First-principles data

| Crystal | Space group | System | Functional | Result |
|---|---|---|---|---|
| TiCoIr<sub>6</sub> | #225 | - | r2SCAN | Wulff-averaged surface energy 2.60 J/m^2; relative area of the most exposed facet family in the Wulff construction 61 %; flatness of the equilibrium crystal shape 1; elongation of the equilibrium crystal habit 1; equilibrium crystal shape (ECS) sphericity Ψ 0.93; formation energy of a 5 nm nanoparticle -0.046 eV/atom |
| ordered ZnSe<sub>0.25</sub>S<sub>0.75</sub> | #215 | substitutional lithium on the zinc site | the study of a defect (r2SCAN+rVV10, against HSE06's band edges, with one trapped carrier's self-interaction removed) | E<sub>f</sub>(defect) at E<sub>F</sub> = (E<sub>V</sub> + E<sub>C</sub>)/2 for the most favorable chemical potentials -0.03 eV |
| MgBe<sub>2</sub>F<sub>6</sub> | #5 | - | r2SCAN | mass per unit volume 2.26 g cm⁻³; energy relative to competing phases 65 meV per atom; crystal binding energy relative to isolated atoms 5.17 eV/atom |
| Mg<sub>4</sub>Zn<sub>5</sub>Ga<sub>4</sub>Sn<sub>2</sub>O<sub>18</sub>F<sub>2</sub> | #82 | - | r2SCAN | total magnetic moment per atom 0.00 μ_B/atom |